Simulation summary

r2SCAN+rVV10 run on Ce2BiTe in P4/mmm finished: density = 7.49 g/cm³, energy above competing phases = -4 meV/atom, cohesive energy = 4.87 eV/atom, states at Fermi level = 0.68 per eV per atom
r2SCAN+rVV10 run on defect chalcopyrite CdGa2Te4 in I-4 finished: density = 5.63 g/cm³, energy above competing phases = -16 meV/atom, cohesive energy = 2.91 eV/atom; vs experiment: density 5.77 g/cm³ (defect chalcopyrite)
DFT-r2SCAN run on Ca8Y7Bi8GaSe32 in Cm finished: density = 5.36 g/cm³, energy above competing phases = 44 meV/atom, cohesive energy = 4.13 eV/atom
DFT-r2SCAN run on SrWN3 in P1 finished: density = 7.25 g/cm³, energy above competing phases = 53 meV/atom, cohesive energy = 5.64 eV/atom
DFT-r2SCAN run on LaMgTl in P-62m finished: density = 7.10 g/cm³, energy above competing phases = -58 meV/atom, cohesive energy = 3.06 eV/atom, states at Fermi level = 0.08 per eV per atom
DFT-HSE06 run on Ca16N8IF7 in P-1 finished: density = 3.13 g/cm³, energy above competing phases = 65 meV/atom
DFT-r2SCAN run on Gd2OsAg in Fm-3m finished: density = 11.68 g/cm³, energy above competing phases = 55 meV/atom, cohesive energy = 4.95 eV/atom, states at Fermi level = 0.56 per eV per atom
r2SCAN+rVV10 run on Pb3Te2Se in P-3m1 finished: density = 8.19 g/cm³, energy above competing phases = 6 meV/atom, cohesive energy = 3.38 eV/atom